Relaxed structures from a DFT study of interstitial H near the interface of HfSiO4 on Si(001)

They can include metastable forms and reference structures, such as a clean host or a free molecule. Learned potentials proposed many of the starting structures, and made any amorphous part.

A periodic cell (H5Hf19O88Si123, charge -1), relaxed in r2SCAN:
235
Lattice="10.8885 0 0 0 10.8885 0 -1.2979 0.0441 32.6726" pbc="T T T"
O 9.257 1.427 0.13
O 1.22 3.936 0.054
O 3.601 6.814 0.06
Si 0.262 5.219 0.45
Si 4.836 5.771 0.428
Si 5.638 10.242 0.432
Si 8.116 2.497 0.627
Si 7.445 8.647 0.612
Si 10.36 0.345 0.682
Si 2.294 2.882 0.74
Si 2.56 7.922 0.715
Si 9.341 4.177 1.726
Si 6.494 1.233 1.756
Si 6.465 6.868 1.782
Si 3.855 9.526 1.841
Si 3.859 4.147 1.895
Si 9.203 9.564 1.872
Si 1.055 1.408 2.034
Si 1.117 6.722 2.052
Si 5.206 2.681 3.143
Si 7.901 5.484 3.081
Si 10.572 8.169 3.215
Si 2.481 10.881 3.221
Si 7.87 0.021 3.27
Si 10.594 2.84 3.282
Si 5.137 8.145 3.269
Si 2.519 5.424 3.377
Si 6.578 4.08 4.492
Si 3.822 1.38 4.569
Si 9.239 1.418 4.595
Si 9.205 6.812 4.558
Si 1.096 9.519 4.563
Si 6.515 9.525 4.608
Si 1.095 4.096 4.677
Si 3.838 6.821 4.69
Si 5.163 0.015 5.948
Si 10.629 0.026 5.913
Si 7.893 2.762 5.95
Si 5.232 5.421 5.937
Si 2.458 2.703 5.974
Si 10.591 5.482 5.953
Si 2.44 8.191 5.982
Si 7.876 8.163 5.955
Si 1.093 1.35 7.333
Si 6.534 1.379 7.293
Si 3.838 4.083 7.294
Si 9.257 4.108 7.331
Si 1.069 6.827 7.315
Si 6.547 6.794 7.339
Si 9.264 9.544 7.273
Si 3.81 9.554 7.337
Si 2.459 5.456 8.635
Si 7.9 10.895 8.638
Si 2.455 0.011 8.712
Si -0.268 2.731 8.683
Si 5.187 2.731 8.659
Si 7.907 5.454 8.713
Si -0.28 8.195 8.659
Si 5.171 8.17 8.688
Si 3.848 1.388 10.039
Si 9.227 1.366 10.022
Si 1.123 4.104 10.022
Si 6.527 4.078 10.044
Si 3.784 6.809 10.037
Si 9.27 6.845 10.045
Si 1.082 9.518 10.041
Si 6.56 9.54 10.035
Si 5.205 0.021 11.392
Si 7.844 2.684 11.409
Si 2.514 2.773 11.39
Si 5.156 5.447 11.383
Si -0.236 5.48 11.371
Si 2.434 8.166 11.421
Si 7.909 8.182 11.427
Si -0.292 10.888 11.358
Si 1.124 1.363 12.631
Si 9.259 4.096 12.644
Si 6.52 6.781 12.742
Si 3.853 9.537 12.72
Si 3.851 4.121 12.834
Si 1.088 6.799 12.823
Si 9.283 9.55 12.795
Si 6.497 1.331 12.866
Si -0.208 2.755 13.917
Si 2.47 0.035 14.006
Si 7.885 5.385 14.032
Si 5.179 8.176 14.089
Si 5.166 2.737 14.242
Si 2.481 5.475 14.208
Si -0.301 8.158 14.173
Si 7.912 10.874 14.175
H 5.42 10.745 14.507
Si 9.345 1.457 15.293
Si 1.043 4.056 15.415
Si 9.064 6.844 15.436
Si 1.162 9.577 15.404
Si 3.669 1.388 15.51
Si 6.375 9.654 15.52
Si 6.605 4.092 15.564
Si 3.876 6.866 15.553
Si -0.108 0.214 16.62
Si -0.521 5.319 16.562
Si 5.669 5.91 16.712
Si 8.356 2.977 16.777
Si 2.751 8.538 16.82
Si 2.015 2.472 16.879
Si 7.299 7.662 16.869
Si 4.881 10.839 16.866
O 9.365 4.204 17.244
O 0.911 1.292 17.416
O 3.825 9.669 17.584
H 9.997 10.345 17.628
O 0.305 6.182 17.67
O 8.195 2.058 18.093
H 5.285 5.529 18.096
O 5.335 0.867 18.159
O 2.079 8.187 18.28
O 2.374 3.014 18.371
O 7.617 7.529 18.505
Hf 0.561 7.175 19.294
Si 4.756 1.024 19.646
O 3.126 0.665 19.657
O -0.344 0.47 19.839
O 9.894 8.572 19.772
Hf 3.177 9.424 19.845
Hf 8.811 1.743 19.944
Hf 1.489 2.109 19.943
O 9.79 5.897 20.01
O -0.15 3.269 20.139
O 4.127 7.747 20.128
O 7.49 0.402 20.308
O 5.066 2.465 20.282
O 4.296 5.062 20.265
O 1.907 6.266 20.339
Hf 8.221 7.303 20.344
O 1.255 9.249 20.312
O 8.293 3.653 20.458
Si -0.249 9.858 20.497
O 5.179 10.549 20.489
Si 9.688 4.4 20.719
Si 3.475 6.381 20.751
Si 4.193 3.637 21.024
O 2.655 3.181 21.092
O 7.577 8.997 21.272
Si 6.603 10.371 21.44
O 7.021 6.234 21.663
O 1.356 0.964 21.892
O 9.31 1.674 22.113
O 3.143 9.768 22.055
O -0.639 9.911 22.064
O 9.937 4.739 22.297
O 3.577 6.569 22.336
O 9.271 7.37 22.365
O 4.854 3.906 22.518
O 5.717 9.25 22.611
Si 2.641 0.304 22.705
O 6.895 0.568 22.662
O 3.811 1.362 22.923
Si 7.994 1.676 23.122
Si 9.635 6.038 23.227
Hf 7.322 8.008 23.188
Hf -0.203 0.41 23.3
Hf 6.523 5.058 23.314
Hf 4.099 8.207 23.306
O 7.288 3.108 23.37
O 5.71 6.97 23.895
O 2.047 8.002 24.021
O 8.225 5.89 24.061
O 1.832 10.909 24.101
Hf 4.568 2.681 24.194
O 0.019 6.179 24.195
O 8.88 1.005 24.356
O 7.822 9.136 24.668
Si 1.318 6.823 24.884
O 5.663 1.297 25.02
O -0.251 10.029 24.951
O 5.608 4.387 25.179
O 2.424 5.674 25.219
O 3.953 9.209 25.161
O 3.004 3.12 25.327
Hf 1.723 9.439 25.709
Hf 8.845 10.326 25.785
Si 2.52 4.394 26.204
O 0.943 7.686 26.204
Si 5.898 1.092 26.581
Si 4.516 9.26 26.684
O 7.436 0.683 26.923
O 1.061 4.274 26.934
O -1.062 1.184 26.952
O 5.642 8.154 27.055
O 5.058 10.717 27.084
Hf 5.705 4.417 27.204
O 1.204 10.634 27.213
O 5.607 2.487 27.309
O 3.58 4.612 27.446
O 8.978 9.184 27.403
O 3.154 9.094 27.527
O 7.625 4.706 27.73
Si 0.204 0.777 27.815
O 1.129 2.014 28.396
O 5.191 6.138 28.643
Si 5.799 7.646 28.613
Hf 8.405 1.092 28.676
Hf 0.598 4.092 28.779
O 9.568 3.205 28.89
Si 8.473 8.891 28.899
Si 8.644 4.596 28.981
O 7.385 7.677 28.985
O 3.539 0.845 29.054
O -0.925 5.609 29.052
O -0.59 0.297 29.181
O 7.839 10.263 29.471
Si 2.311 1.693 29.573
O 5.247 3.801 29.55
O 1.619 5.714 29.638
O 4.91 8.562 29.582
Hf 3.681 5.042 29.693
Hf 3.351 9.774 29.653
O 7.174 2.074 29.782
O -1.086 8.504 29.815
O 2.408 3.306 29.891
O 1.619 8.77 29.921
O 7.721 4.553 30.325
Si 6.549 3.399 30.428
Hf 0.178 7.013 30.393
O 1.579 0.665 30.603
Hf 0.199 10.096 30.734
O 3.984 5.385 31.581
O 3.857 10.259 31.553
O -0.945 6.092 31.715
H 6.572 8.287 31.916
O 6.12 3.19 31.964
O -1.036 10.788 32.037
O 0.406 8.419 32.052
H 1.702 2.224 32.322

A periodic cell (H5Hf19O88Si123, charge -1), relaxed in r2SCAN:
235
Lattice="10.8885 0 0 0 10.8885 0 -1.2979 0.0441 32.6726" pbc="T T T"
O 1.203 3.926 0.048
O 9.239 1.413 0.126
O 3.584 6.8 0.058
Si 0.248 5.211 0.443
Si 4.82 5.76 0.425
Si 5.624 10.233 0.427
Si 8.101 2.485 0.624
Si 7.428 8.635 0.606
Si 10.345 0.332 0.675
Si 2.277 2.872 0.733
Si 2.545 7.912 0.712
Si 9.325 4.167 1.718
Si 6.476 1.222 1.752
Si 6.448 6.857 1.776
Si 3.838 9.516 1.833
Si 3.841 4.136 1.891
Si 9.185 9.552 1.866
Si 1.038 1.398 2.027
Si 1.1 6.712 2.047
Si 5.186 2.668 3.138
Si 7.883 5.471 3.072
Si 10.552 8.156 3.209
Si 2.462 10.869 3.212
Si 7.85 0.006 3.265
Si 10.576 2.828 3.273
Si 5.117 8.132 3.258
Si 2.5 5.412 3.372
Si 6.56 4.068 4.484
Si 3.801 1.365 4.562
Si 9.22 1.407 4.585
Si 9.184 6.798 4.55
Si 1.077 9.509 4.555
Si 6.49 9.508 4.598
Si 1.075 4.083 4.669
Si 3.819 6.811 4.681
Si 10.608 0.016 5.904
Si 7.875 2.75 5.941
Si 5.213 5.41 5.927
Si 10.568 5.467 5.944
Si 7.849 8.146 5.946
Si 5.139 10.885 5.94
Si 2.437 2.688 5.966
Si 2.42 8.18 5.973
Si 1.069 1.338 7.327
Si 6.516 1.359 7.275
Si 3.818 4.07 7.279
Si 9.237 4.094 7.325
Si 1.044 6.817 7.299
Si 6.526 6.775 7.338
Si 3.782 9.542 7.335
Si 9.233 9.533 7.254
Si 5.167 2.707 8.633
Si 2.433 5.441 8.613
Si -0.317 8.182 8.633
Si 7.881 10.885 8.629
Si -0.291 2.718 8.681
Si 7.887 5.431 8.714
Si 5.151 8.159 8.679
Si 2.421 10.886 8.711
Si 9.213 1.346 10.027
Si 3.826 1.381 10.021
Si 6.513 4.023 10.033
Si 1.104 4.095 10.012
Si 3.759 6.787 10.01
Si 9.249 6.837 10.036
Si 1.016 9.511 10.025
Si 6.542 9.531 10.024
Si 5.129 5.394 11.332
Si 5.191 0.022 11.376
Si 7.843 2.653 11.432
Si 2.494 2.762 11.376
Si -0.259 5.47 11.361
Si 2.365 8.137 11.361
Si 7.894 8.182 11.419
Si -0.337 10.87 11.395
Si 1.109 1.364 12.629
Si 3.76 9.534 12.611
Si 9.252 4.09 12.656
Si 6.492 6.737 12.65
Si 3.837 4.1 12.819
Si 1.063 6.792 12.813
Si 9.204 9.557 12.849
Si 6.507 1.292 12.886
Si -0.193 2.769 13.933
Si 5.056 8.102 13.891
Si 2.469 0.03 13.988
Si 7.856 5.395 14.014
Si 5.172 2.733 14.231
Si 2.486 5.48 14.194
Si -0.305 8.169 14.17
Si 7.855 10.839 14.339
H 5.972 9.007 14.643
Si 9.358 1.468 15.296
Si 1.095 4.048 15.422
Si 9.056 6.842 15.406
Si 1.183 9.576 15.401
Si 3.737 1.326 15.5
Si 3.879 6.893 15.515
Si 6.61 4.095 15.563
Si -0.494 5.332 16.546
Si 7.232 9.996 16.534
Si -0.08 0.218 16.62
Si 5.662 5.934 16.68
Si 8.379 2.998 16.779
Si 2.816 8.58 16.808
Si 2.087 2.445 16.881
Si 7.342 7.634 16.902
Si 5.059 10.82 16.895
O 9.393 4.226 17.235
O 0.967 1.287 17.389
O 0.303 6.238 17.64
O 3.926 9.672 17.576
H 10.101 10.347 17.668
O 5.222 1.016 18.142
O 8.198 2.125 18.118
H 5.218 5.57 18.051
O 2.135 8.219 18.264
O 2.418 3.001 18.373
O 7.657 7.395 18.52
Hf 0.582 7.216 19.273
O 3.107 0.677 19.703
Si 4.728 1.067 19.656
O -0.332 0.499 19.843
O 9.901 8.591 19.768
Hf 3.204 9.438 19.835
Hf 8.818 1.77 19.952
Hf 1.499 2.127 19.957
O 9.842 5.916 20.029
O -0.136 3.286 20.145
O 4.153 7.766 20.148
O 7.504 0.42 20.305
O 5.062 2.48 20.337
O 4.31 5.08 20.277
O 1.926 6.292 20.305
O 1.265 9.267 20.282
Hf 8.252 7.293 20.364
O 5.19 10.567 20.448
O 8.313 3.685 20.479
Si -0.238 9.88 20.485
Si 9.715 4.421 20.735
Si 3.484 6.401 20.75
Si 4.189 3.665 21.05
O 2.648 3.218 21.104
O 7.578 9.001 21.255
Si 6.609 10.381 21.416
O 7.037 6.24 21.681
O 1.355 0.991 21.902
O 9.309 1.688 22.122
O 3.143 9.786 22.052
O -0.623 9.924 22.054
O 9.956 4.754 22.315
O 3.554 6.584 22.338
O 9.274 7.383 22.388
O 4.841 3.939 22.544
O 5.712 9.258 22.588
Si 2.641 0.321 22.706
O 6.894 0.564 22.653
O 3.812 1.378 22.926
Si 7.985 1.676 23.124
Si 9.638 6.049 23.247
Hf 7.31 8.024 23.179
Hf -0.204 0.42 23.3
Hf 6.528 5.068 23.328
Hf 4.092 8.221 23.297
O 7.264 3.101 23.377
O 5.704 6.982 23.888
O 2.045 8.01 24.028
O 8.229 5.887 24.078
O 1.833 10.918 24.101
Hf 4.58 2.687 24.202
O 0.018 6.189 24.22
O 8.872 1.004 24.357
O 7.812 9.141 24.669
Si 1.322 6.831 24.897
O -0.252 10.034 24.95
O 5.663 1.287 25.022
O 5.614 4.397 25.192
O 2.428 5.681 25.228
O 3.956 9.217 25.158
O 3.012 3.125 25.33
Hf 1.724 9.448 25.707
Hf 8.843 10.326 25.782
Si 2.521 4.396 26.207
O 0.951 7.696 26.216
Si 5.897 1.088 26.583
Si 4.518 9.258 26.681
O 7.436 0.683 26.924
O 1.06 4.271 26.933
O -1.063 1.184 26.951
O 5.639 8.147 27.053
O 5.062 10.712 27.092
Hf 5.703 4.414 27.213
O 1.206 10.637 27.217
O 5.602 2.484 27.307
O 8.975 9.183 27.401
O 3.575 4.611 27.454
O 3.155 9.094 27.524
O 7.623 4.7 27.736
Si 0.202 0.776 27.815
O 1.124 2.014 28.398
O 5.189 6.135 28.648
Si 5.796 7.644 28.612
Hf 8.403 1.09 28.676
Hf 0.595 4.089 28.778
O 9.566 3.199 28.895
Si 8.469 8.889 28.896
Si 8.641 4.59 28.987
O 7.381 7.675 28.984
O 3.533 0.844 29.055
O -0.93 5.604 29.053
O -0.593 0.293 29.179
O 5.242 3.798 29.549
O 7.836 10.26 29.471
Si 2.306 1.691 29.576
O 1.614 5.711 29.636
O 4.907 8.562 29.581
Hf 3.345 9.77 29.644
Hf 3.675 5.039 29.692
O 7.168 2.069 29.781
O -1.09 8.5 29.811
O 2.403 3.304 29.895
O 1.614 8.766 29.918
O 7.716 4.545 30.331
Si 6.542 3.392 30.428
Hf 0.171 7.008 30.39
O 1.572 0.663 30.604
Hf 0.195 10.091 30.731
O 3.847 10.253 31.547
O 3.974 5.377 31.581
O -0.956 6.087 31.712
H 6.555 8.275 31.91
O 6.106 3.179 31.961
O 0.395 8.412 32.048
O -1.049 10.777 32.032
H 1.686 2.214 32.316

A periodic cell (H5Hf19O88Si123, charge -1), relaxed in r2SCAN:
235
Lattice="10.8885 0 0 0 10.8885 0 -1.2979 0.0441 32.6726" pbc="T T T"
O 9.243 1.433 0.136
O 1.203 3.943 0.061
O 3.586 6.818 0.062
Si 4.822 5.777 0.433
Si 5.624 10.25 0.439
Si 0.247 5.229 0.455
Si 8.102 2.504 0.632
Si 7.43 8.655 0.619
Si 10.348 0.351 0.686
Si 2.278 2.89 0.747
Si 2.547 7.929 0.722
Si 9.324 4.187 1.73
Si 6.477 1.243 1.762
Si 6.449 6.877 1.788
Si 3.838 9.537 1.846
Si 3.842 4.156 1.902
Si 9.187 9.573 1.879
Si 1.039 1.417 2.04
Si 1.101 6.732 2.058
Si 7.884 5.493 3.089
Si 5.188 2.69 3.151
Si 10.555 8.178 3.223
Si 2.463 10.89 3.229
Si 7.852 0.029 3.276
Si 10.576 2.849 3.287
Si 5.121 8.156 3.273
Si 2.503 5.434 3.384
Si 6.559 4.09 4.502
Si 3.802 1.389 4.578
Si 9.22 1.429 4.6
Si 9.187 6.821 4.567
Si 1.077 9.53 4.572
Si 6.495 9.535 4.617
Si 1.076 4.105 4.683
Si 3.821 6.836 4.693
Si 10.606 0.038 5.921
Si 5.213 5.438 5.943
Si 5.141 0.025 5.96
Si 2.438 2.715 5.984
Si 7.874 2.77 5.957
Si 10.573 5.491 5.963
Si 2.423 8.202 5.988
Si 7.856 8.171 5.965
Si 1.068 1.361 7.341
Si 6.513 1.39 7.302
Si 3.817 4.104 7.298
Si 9.235 4.117 7.338
Si 1.054 6.84 7.32
Si 3.785 9.565 7.349
Si 9.239 9.556 7.281
Si 6.526 6.804 7.354
Si 2.439 5.471 8.648
Si 2.428 0.026 8.723
Si -0.293 2.742 8.694
Si 5.165 2.752 8.658
Si 7.892 5.463 8.726
Si -0.299 8.206 8.657
Si 5.151 8.184 8.699
Si 7.867 10.897 8.652
Si 3.826 1.414 10.034
Si 9.204 1.367 10.032
Si 1.099 4.117 10.031
Si 9.254 6.864 10.048
Si 1.049 9.53 10.048
Si 6.506 4.085 10.058
Si 3.769 6.82 10.053
Si 6.53 9.547 10.061
Si 5.164 0.045 11.396
Si 7.837 2.696 11.427
Si 2.487 2.783 11.391
Si -0.261 5.495 11.373
Si 5.14 5.451 11.402
Si 2.394 8.173 11.424
Si 7.88 8.184 11.44
Si -0.328 10.89 11.383
Si 1.088 1.385 12.634
Si 9.252 4.105 12.663
Si 3.761 9.595 12.7
Si 3.815 4.134 12.836
Si 1.064 6.807 12.829
Si 6.521 6.774 12.752
Si 9.223 9.558 12.815
Si 6.474 1.356 12.863
H 6.367 9.373 13.011
Si -0.216 2.775 13.932
Si 2.402 0.053 14.015
Si 7.863 5.373 14.045
Si 5.388 8.47 13.961
Si 5.145 2.76 14.245
Si 2.501 5.533 14.219
Si -0.318 8.183 14.17
Si 7.844 10.87 14.228
Si 9.321 1.469 15.29
Si 1.079 4.067 15.409
Si 9.081 6.825 15.418
Si 3.939 7.006 15.431
Si 1.137 9.574 15.434
Si 3.665 1.375 15.502
Si 6.592 4.088 15.591
Si 6.57 9.535 15.775
Si -0.133 0.229 16.622
Si -0.498 5.31 16.57
Si 5.599 5.926 16.668
Si 8.359 2.984 16.788
Si 2.757 8.512 16.802
Si 4.904 10.8 16.842
Si 2.023 2.465 16.883
Si 7.326 7.551 16.887
O 9.368 4.214 17.252
O 0.902 1.304 17.406
O 3.838 9.66 17.558
H 9.963 10.388 17.642
O 0.306 6.191 17.677
O 5.329 0.864 18.12
O 8.201 2.064 18.104
H 5.199 5.599 18.061
O 2.105 8.187 18.287
O 2.392 3.002 18.371
O 7.641 7.499 18.508
Hf 0.584 7.177 19.299
O 3.137 0.654 19.643
Si 4.767 1.016 19.618
O -0.323 0.466 19.842
O 9.909 8.569 19.775
Hf 3.192 9.414 19.832
Hf 8.829 1.739 19.947
Hf 1.505 2.1 19.948
O 9.813 5.892 20.023
O -0.13 3.265 20.146
O 4.148 7.742 20.133
O 7.512 0.392 20.301
O 5.081 2.455 20.259
O 4.319 5.056 20.264
O 1.928 6.258 20.337
O 1.27 9.241 20.315
Hf 8.244 7.29 20.36
O 8.312 3.649 20.465
Si -0.232 9.854 20.499
O 5.198 10.544 20.464
Si 9.708 4.395 20.729
Si 3.497 6.374 20.751
Si 4.216 3.626 21.014
O 2.678 3.172 21.088
O 7.589 8.989 21.269
Si 6.616 10.367 21.43
O 7.037 6.228 21.666
O 1.369 0.96 21.89
O 3.158 9.765 22.049
O 9.324 1.669 22.114
O -0.625 9.906 22.065
O 9.952 4.732 22.307
O 3.594 6.562 22.337
O 9.282 7.365 22.369
O 4.876 3.891 22.51
O 6.903 0.57 22.65
O 5.728 9.25 22.604
Si 2.653 0.297 22.703
O 3.821 1.356 22.923
Si 8.005 1.672 23.12
Si 9.645 6.034 23.234
Hf 7.328 8.008 23.19
Hf -0.193 0.405 23.302
Hf 6.534 5.052 23.32
Hf 4.107 8.206 23.303
O 7.307 3.107 23.372
O 5.72 6.97 23.895
O 2.058 7.998 24.02
O 8.235 5.887 24.066
O 1.842 10.903 24.098
Hf 4.57 2.68 24.194
O 0.027 6.179 24.202
O 8.887 0.998 24.354
O 7.828 9.136 24.668
Si 1.329 6.822 24.886
O 5.672 1.3 25.017
O -0.243 10.027 24.953
O 5.612 4.386 25.177
O 2.433 5.671 25.219
O 3.962 9.207 25.16
O 3.006 3.117 25.327
Hf 1.732 9.439 25.712
Hf 8.853 10.324 25.788
Si 2.522 4.39 26.206
O 0.955 7.685 26.206
Si 5.903 1.093 26.579
Si 4.521 9.261 26.684
O 7.44 0.681 26.922
O 1.063 4.274 26.934
O -1.059 1.182 26.952
O 5.648 8.158 27.059
O 5.058 10.722 27.081
Hf 5.704 4.417 27.208
O 1.207 10.636 27.213
O 5.613 2.488 27.308
O 3.581 4.609 27.448
O 8.98 9.179 27.404
O 3.157 9.096 27.525
O 7.624 4.709 27.733
Si 0.206 0.777 27.817
O 1.128 2.016 28.399
O 5.188 6.14 28.645
Si 5.799 7.648 28.617
Hf 8.406 1.095 28.677
Hf 0.597 4.095 28.781
O 9.567 3.205 28.89
Si 8.473 8.891 28.901
Si 8.644 4.597 28.985
O 7.384 7.677 28.991
O 3.534 0.845 29.059
O -0.926 5.609 29.056
O -0.589 0.296 29.181
O 5.246 3.804 29.549
O 7.838 10.265 29.468
Si 2.308 1.696 29.579
O 1.617 5.717 29.639
O 4.909 8.565 29.585
Hf 3.679 5.044 29.698
Hf 3.348 9.775 29.658
O 7.172 2.074 29.782
O -1.087 8.506 29.819
O 2.406 3.309 29.894
O 1.616 8.775 29.925
O 7.72 4.552 30.328
Si 6.546 3.398 30.43
Hf 0.176 7.017 30.4
O 1.572 0.673 30.611
Hf 0.194 10.101 30.742
O 3.973 5.39 31.586
O 3.849 10.261 31.556
O -0.953 6.1 31.719
H 6.556 8.297 31.922
O 6.11 3.191 31.963
O -1.049 10.795 32.039
O 0.397 8.426 32.056
H 1.686 2.233 32.327

A periodic cell (H5Hf19O88Si123, net moment 1 μB), relaxed in r2SCAN:
235
Lattice="10.8885 0 0 0 10.8885 0 -1.2979 0.0441 32.6726" pbc="T T T"
O 9.251 1.432 0.135
O 1.212 3.94 0.059
O 3.598 6.819 0.067
Si 0.258 5.227 0.448
Si 4.832 5.776 0.429
Si 5.633 10.249 0.437
Si 8.11 2.504 0.625
Si 7.439 8.653 0.615
Si 10.356 0.35 0.682
Si 2.287 2.887 0.741
Si 2.556 7.929 0.717
Si 9.334 4.185 1.725
Si 6.486 1.242 1.758
Si 6.457 6.876 1.786
Si 3.848 9.533 1.846
Si 3.851 4.154 1.897
Si 9.195 9.572 1.874
Si 1.048 1.415 2.037
Si 1.11 6.73 2.053
Si 5.197 2.688 3.144
Si 7.894 5.491 3.081
Si 10.563 8.175 3.216
Si 2.472 10.888 3.223
Si 7.861 0.028 3.272
Si 10.585 2.848 3.283
Si 5.13 8.153 3.273
Si 2.511 5.431 3.378
Si 6.569 4.088 4.492
Si 3.812 1.387 4.57
Si 9.23 1.427 4.596
Si 9.196 6.819 4.559
Si 1.086 9.527 4.564
Si 6.505 9.534 4.613
Si 1.085 4.104 4.679
Si 3.827 6.83 4.691
Si 10.617 0.033 5.912
Si 7.883 2.771 5.949
Si 5.223 5.431 5.936
Si 5.15 0.025 5.954
Si 2.449 2.711 5.977
Si 10.58 5.49 5.955
Si 2.427 8.198 5.983
Si 7.867 8.168 5.957
Si 1.078 1.357 7.331
Si 6.523 1.393 7.296
Si 3.829 4.096 7.293
Si 9.243 4.117 7.331
Si 1.055 6.837 7.317
Si 6.534 6.801 7.343
Si 9.253 9.55 7.274
Si 3.793 9.562 7.339
Si 7.887 0.012 8.634
Si 2.447 5.465 8.633
Si 2.435 0.018 8.713
Si -0.282 2.74 8.68
Si 5.177 2.749 8.664
Si 7.895 5.46 8.72
Si -0.293 8.203 8.666
Si 5.157 8.178 8.687
Si 3.828 1.403 10.025
Si 9.219 1.365 10.018
Si 1.111 4.112 10.014
Si 3.77 6.82 10.037
Si 6.541 9.55 10.032
Si 6.519 4.088 10.066
Si 9.256 6.848 10.052
Si 1.063 9.528 10.053
Si 5.186 0.043 11.377
Si 7.855 2.689 11.411
Si 2.497 2.78 11.379
Si -0.244 5.483 11.366
Si 5.126 5.461 11.398
Si 2.415 8.164 11.423
Si 7.896 8.206 11.425
Si -0.314 10.896 11.375
Si 1.116 1.372 12.626
Si 9.281 4.077 12.645
Si 6.526 6.808 12.747
Si 3.811 9.576 12.695
Si 6.488 1.357 12.845
Si 3.827 4.119 12.828
Si 1.07 6.804 12.823
Si 9.239 9.565 12.81
Si -0.207 2.744 13.926
Si 2.442 0.045 14.003
Si 7.9 5.363 14.015
Si 5.158 2.75 14.238
Si 2.473 5.483 14.201
Si -0.318 8.171 14.166
Si 5.171 8.279 14.152
Si 7.847 10.871 14.211
H 6.635 7.323 14.446
Si 9.321 1.457 15.291
Si 1.059 4.043 15.416
Si 9.081 6.819 15.419
Si 1.151 9.572 15.401
Si 3.661 1.395 15.501
Si 3.861 6.886 15.543
Si 6.615 4.084 15.562
Si 6.519 9.525 15.706
Si -0.129 0.203 16.604
Si -0.496 5.31 16.576
Si 5.633 5.888 16.699
Si 8.364 2.977 16.79
Si 2.741 8.546 16.818
Si 4.893 10.823 16.829
Si 2.01 2.454 16.886
Si 7.32 7.554 16.88
O 9.369 4.209 17.249
O 0.898 1.282 17.372
O 3.848 9.663 17.525
H 9.983 10.341 17.621
O 0.321 6.195 17.665
O 5.349 0.847 18.117
O 8.202 2.051 18.094
H 5.244 5.506 18.079
O 2.081 8.212 18.279
O 2.375 2.991 18.369
O 7.635 7.543 18.495
Hf 0.578 7.178 19.305
O 3.144 0.656 19.626
Si 4.775 1.015 19.615
O -0.32 0.463 19.835
O 9.908 8.574 19.77
Hf 3.193 9.427 19.888
Hf 8.832 1.734 19.952
Hf 1.51 2.109 19.979
O 9.809 5.896 20.004
O -0.123 3.271 20.143
O 4.152 7.743 20.09
O 5.085 2.459 20.242
O 7.504 0.397 20.299
O 4.328 5.057 20.251
O 1.939 6.263 20.319
O 1.266 9.229 20.331
O 8.315 3.649 20.444
Hf 8.238 7.299 20.361
Si -0.235 9.854 20.504
O 5.196 10.547 20.471
Si 9.706 4.399 20.718
Si 3.509 6.381 20.733
Si 4.232 3.633 21.012
O 2.691 3.183 21.093
O 7.593 8.997 21.27
Si 6.616 10.371 21.439
O 7.04 6.233 21.655
O 1.381 0.959 21.887
O 9.329 1.67 22.103
O 3.163 9.769 22.05
O -0.628 9.913 22.068
O 9.95 4.74 22.293
O 3.611 6.581 22.314
O 9.289 7.37 22.348
O 4.892 3.895 22.505
O 5.731 9.253 22.605
Si 2.662 0.304 22.712
O 6.909 0.578 22.652
O 3.831 1.361 22.916
Si 8.016 1.678 23.119
Si 9.655 6.043 23.221
Hf 7.341 8.012 23.194
Hf -0.187 0.404 23.313
Hf 6.547 5.049 23.326
Hf 4.125 8.201 23.323
O 7.331 3.119 23.366
O 5.73 6.973 23.899
O 2.075 8.001 24.02
O 8.244 5.908 24.055
O 1.848 10.908 24.101
Hf 4.571 2.688 24.198
O 0.04 6.189 24.182
O 8.901 1.004 24.35
O 7.837 9.148 24.66
Si 1.34 6.824 24.88
O 5.677 1.31 25.014
O -0.236 10.028 24.953
O 5.62 4.389 25.168
O 2.439 5.67 25.21
O 3.971 9.216 25.164
O 3.008 3.118 25.327
Hf 1.743 9.438 25.722
Hf 8.861 10.328 25.794
Si 2.525 4.394 26.205
O 0.962 7.684 26.2
Si 5.91 1.102 26.578
Si 4.53 9.271 26.689
O 7.446 0.687 26.917
O -1.053 1.182 26.948
O 1.066 4.281 26.93
O 5.656 8.167 27.061
O 5.063 10.733 27.081
Hf 5.711 4.426 27.209
O 1.207 10.633 27.218
O 5.621 2.498 27.302
O 3.586 4.614 27.444
O 8.982 9.178 27.402
O 3.162 9.102 27.523
O 7.629 4.717 27.732
Si 0.211 0.781 27.817
O 1.135 2.019 28.393
O 5.191 6.147 28.642
Si 5.804 7.654 28.619
Hf 8.409 1.101 28.676
Hf 0.602 4.098 28.777
O 9.571 3.21 28.885
Si 8.476 8.895 28.901
Si 8.649 4.603 28.983
O 7.388 7.681 28.995
O 3.543 0.849 29.056
O -0.92 5.615 29.054
O -0.587 0.306 29.182
O 5.253 3.811 29.543
O 7.843 10.27 29.465
Si 2.316 1.699 29.573
O 1.623 5.72 29.636
O 4.911 8.571 29.585
Hf 3.683 5.048 29.695
Hf 3.352 9.78 29.659
O 7.176 2.078 29.782
O -1.082 8.512 29.817
O 2.412 3.312 29.891
O 1.62 8.775 29.922
O 7.726 4.557 30.327
Si 6.551 3.404 30.427
Hf 0.181 7.019 30.392
O 1.582 0.671 30.603
Hf 0.2 10.103 30.735
O 3.983 5.39 31.584
O 3.853 10.264 31.559
O -0.945 6.101 31.717
H 6.566 8.293 31.919
O 6.117 3.196 31.961
O -1.038 10.794 32.04
O 0.407 8.427 32.055
H 1.695 2.226 32.325
